Simulation summary

Compound	Space group	Case	Theory	Remark	Result
YTaGe	No. 139	neutral germanium-on-tantalum antisite defect, 30-atom cell	DFT-r2SCAN	-	electronic density of states near the Fermi level (within about 0.4 eV) 0.741 states/eV per atom
CoC$_{14}$N$_{2}$H$_{18}$O$_{5}$	No. 6	fluorine on the oxygen site (site 1 of 5), 1 in 5	r2SCAN+rVV10	-	lattice parameter a 6.224 angstrom; unit cell dimension b 7.006 angstrom; length of lattice vector c 10.91 angstrom; average distance from the dopant site to its nearest neighbor 1.406 angstrom; ΔV$_{atom}$/V$_{atom}$ 5.050 %
ordered NbAs$_{0.5}$P$_{0.5}$	No. 44	-	PET-OMat-S (machine-learned potential)	-	VRH shear modulus G 94.41 GPa; Hill-averaged Young's modulus 239.4 GPa; Poisson's ratio from the Hill-averaged bulk and shear moduli 0.268; polycrystalline longitudinal sound velocity 6.470 km/s; polycrystalline transverse sound velocity 3.642 km/s; Debye temperature from elastic wave velocities 469.0 K
Hf2Ti3Rh	R-3m	neutral Ti vacancy, 24-atom cell	DFT-PBEsol	-	electronic density of states near the Fermi level (within about 0.4 eV) 1.244 states/eV per atom
TaNb2WS8	Pmm2	Sb substituting for S (next to 1 Nb and 2 Ta), 1 in 16	DFT-HSE06	-	electronic density of states near the Fermi level (within about 0.4 eV) 0.336 states/eV per atom
Ti$_{3}$Ni$_{2}$ (110) surface	No. 123	4.2 Å film	DFT-r2SCAN	-	⟨d$_{NN}$⟩ 2.407 angstrom; geometric slab thickness excluding atomic radii 2.260 angstrom; minimum interatomic distance 2.365 angstrom
CrFeSi	F-43m	-	DFT (LDA)	doubtful: it includes the strain energy of another functional's geometry	heat of formation -0.29 eV/atom
Sc$_{2}$ZrPd	No. 123	-	TM	-	electronic density of states near the Fermi level (within about 0.2 eV) 1.119 states/eV per atom; avg. Fermi velocity v$_{F}$ 2.921 10⁵ m/s